DFT results

Crystal & System & Functional & Remark & Activation barrier from the separately adsorbed reactants [eV] \\
\hline
RhCl(PF3)2* + H* → Rh(PF3)2* + HCl* on Rh(211) & - & r2SCAN+rVV10//rev-vdW-DF2 & the same calculation in rev-vdW-DF2 missed its lab check; a bond is so stretched that an adsorbate may be little more than its pieces; freeing the products takes more than this barrier; the barrier may be far too high, as the path may not begin at the reactant's lowest pose; probably too high; only an estimate, as no saddle converged; the slab's lower magnetic state isn't used; a reactant or product has no intact minimum & 1.42 \\
reaction Ru(C6H6)(chd)* + O* → Ru(cyclo[CCHCHCHCHCH])(chd)* + OH* on Ru(0001) & chd: 1,3-cyclohexadiene & r2SCAN+rVV10//rev-vdW-DF2 & the same calculation in rev-vdW-DF2 missed its lab check & 1.58 \\
c-[CCCHCHCHCH]* + O* → c-[CCCCHCHCH]* + OH* on Ir(111) & - & RPBE//rev-vdW-DF2 & - & 1.84 \\
reaction Ti(N(CH3)2)2Cl* + AlH3Cl* → TiH(N(CH3)2)2Cl* + AlH2Cl* on Al-terminated γ-TiAl(110) & - & RPBE//rev-vdW-DF2 & a bond is so stretched that an adsorbate may be little more than its pieces & 0.38 \\
reaction Mo((CH3)3CN)2(N(CH3)2)2* + O* → Mo((CH3)3CN)2(CH3NCH2)(N(CH3)2)* + OH* on Mo(321) & - & r2SCAN+rVV10//rev-vdW-DF2 & the same calculation in rev-vdW-DF2 missed its lab check; only an estimate, as no saddle converged & 1.06 \\
the reaction Al(CH3CH(CH2)CH3)3* + TiCpCl3* → Al(CH3CH(CH2)CH3)3Cl* + TiCpCl2* on Al-terminated Al3Ti(110) & - & rev-vdW-DF2 & this method missed its lab check; only an estimate, as no saddle converged & 0.40 \\
the reaction Ni(acac)2* + H* → Ni(acac)* + Hacac* on Ni(111) & Hacac: acetylacetone (enol), acac: acetylacetonate & rev-vdW-DF2 & this method missed its lab check; close to its periodic image, so may depend on the cell's size; the saddle is only one stage's, and another may be higher; DFT didn't follow the whole path & 1.18 \\
Langmuir–Hinshelwood step IrCl* + H* → Ir* + HCl* on the Al/Ir-terminated (110) face of IrAl & - & r2SCAN+rVV10//rev-vdW-DF2 & the same calculation in rev-vdW-DF2 missed its lab check & 2.24 \\
the reaction Al(C2H5)3* + CuI* → Al(C2H5)3I* + Cu* on Al-terminated θ-CuAl2(001) & - & RPBE//rev-vdW-DF2 & the surface itself rearranges; further bonds break past the saddle & 0.69 \\
conversion of adsorbed CH$_{3}$NC(CH$_{3}$)NCHO and adsorbed oxygen into adsorbed CH$_{3}$NC(CH$_{3}$)NCO and adsorbed OH on Cu(111) & - & r2SCAN+rVV10//rev-vdW-DF2 & the same calculation in rev-vdW-DF2 missed its lab check & 1.42 \\